DFT results

With vdW-DF-cx, we obtain for orthorhombic C1 Si1 Zr2 in Pmmn, #59 (3 GPa) an electronic density of states near the Fermi level (within about 0.2 eV) of 0.262 states/eV per atom.